DFT results

Task: estimate the MS-PBEl result for PtCoTi6 (I4/mmm).
Answer: average DOS within approximately ±0.2 eV of the Fermi level 1.192 states/eV per atom

Q: What does r2SCAN give for HfTiAg10 (I4/mmm) (+1% uniaxial strain along [001], other dimensions held)?
A: The average nearest-neighbor distance ⟨dNN⟩ is 2.911 Å, the minimum first-shell distance around Ag is 2.900 Å and the distance from Ag to its farthest first-shell neighbor is 2.958 Å.

Q: What does r2SCAN give for TiAl3-type Pt3V (-3% uniaxial deformation along [001])?
A: The theoretical energy gap is 0.00 eV.

Q: What does PBEsol+DMFT give for Pt5Cr (P4/mmm) ((001) biaxial strain, ε = +0.5%)?
A: The largest persistent d-electron local moment in the paramagnet is 1.270 Bohr magnetons, the largest instantaneous d-electron local moment is 2.432 Bohr magnetons and the quasiparticle mass enhancement is 1.455.

Q: What does PBEsol give for AlGa4In2P7 (R3m) (P = 1.5 GPa)?
A: The theoretical energy gap is 1.16 eV.

Task: estimate the SCAN+rVV10 result for ordered VSe1.5Te0.5 (P-6m2) (remark: doubtful: it includes the strain energy of another functional's geometry).
Answer: heat of formation -0.67 eV per atom

Task: estimate the PBEsol result for NiPd2 (P-3m1).
Answer: lowest Γ-point phonon frequency excluding acoustic modes (imaginary reported as negative) 87.07 1/cm, reflectance R at λ = 589 nm 71.69 %, real part of the complex refractive index at 589 nm 2.067, extinction coefficient k at 589 nm 4.450, real part of the complex refractive index at 193 nm 0.914 and extinction coefficient k at 193 nm 1.629

Q: What does r2SCAN give for AgNi2Sc3 (P4/mmm) ((100) biaxial strain, ε = -1.2%)?
A: The cell parameter along the c axis is 9.902 Å, the volumetric mass density is 5.903 g/cm³, the average nearest-neighbor distance ⟨dNN⟩ is 2.761 Å, the minimum first-shell distance around Ag is 2.950 Å, the distance from Ag to its farthest first-shell neighbor is 3.402 Å and the strain component in the direction normal to (100) is 1.326 %.